compound; symmetry; system; theory; mean outward shift of the defect site's first shell of neighbours [Å]; largest shift of a host atom [Å]
SbTe2I; Pmma; neutral iodine vacancy (V(I)), 32 atoms per supercell; r2SCAN; -0.067; 0.256
ordered W0.5Mo0.5Se0.5Te1.5; P3m1; neutral tungsten-on-selenium antisite (W(Se)), 24 atoms per supercell; rev-vdW-DF2; -0.168; 0.171
Zr2CN; P4/mmm; neutral zirconium vacancy (V(Zr)) (next to 2 C and 4 N), 32 atoms per supercell; PBE; 0.116; 0.120
rhombohedral KO3RbSn2; R-3m; neutral K-on-Rb antisite defect, under +1% of biaxial strain in the (0001) plane (on the ordered crystal's own axes), 28-atom cell; PBEsol; -0.029; 0.029
YSi2TaO8; I-4m2; neutral oxygen vacancy (V(O)) (site 1 of 2), 36 atoms per supercell; r2SCAN; -0.213; 0.230
tetragonal MoSrO4; -; neutral strontium vacancy (V(Sr)), 24 atoms per supercell; r2SCAN; 0.112; 0.403
ordered In0.5Al0.5GaO3; Cm; neutral gallium vacancy (V(Ga)) (site 2 of 2), 30 atoms per supercell; PBEsol; 0.173; 0.335
ordered Cd0.2Mg0.8Se0.2Te0.8; R-3m; neutral tellurium vacancy (V(Te)) (next to 3 Cd and 3 Mg), 30 atoms per supercell; PBEsol; 0.110; 0.154
ordered AlP0.4As0.6; R3m; neutral arsenic vacancy (V(As)) (site 3 of 3), 40 atoms per supercell; PBEsol; -0.250; 0.527
HgCd5Te6; P3m1; neutral tellurium-on-cadmium antisite (Te(Cd)) (site 5 of 5), 36 atoms per supercell; LDA; 0.173; 0.379
WMoC; P3m1; neutral W vacancy, 27-atom cell; PBEsol; -0.058; 0.059
CaMg4O5; R-3m; neutral Ca vacancy, 40-atom cell; PBEsol; 0.093; 0.096